DFT results

* Ga$_2$S$_3$ analogue of monolayer α-In$_2$Se$_3$, uniform polarization reversal at fixed lattice, starting with the fourfold metal below and sixfold above, s is the path length over all atoms: r2SCAN+rVV10 (remark: not checked against measurements) voltage of the top-side vacuum with respect to the bottom-side vacuum at a path length s of 0.3 Å -1.59 V, voltage of the top-side vacuum with respect to the bottom-side vacuum at a path length s of 0.6 Å -1.43 V, voltage of the top-side vacuum with respect to the bottom-side vacuum at a path length s of 0.89 Å -1.22 V, voltage of the top-side vacuum with respect to the bottom-side vacuum at a path length s of 1.18 Å -0.92 V, voltage of the top-side vacuum with respect to the bottom-side vacuum at a path length s of 1.46 Å -0.59 V, voltage of the top-side vacuum with respect to the bottom-side vacuum at a path length s of 1.73 Å -0.27 V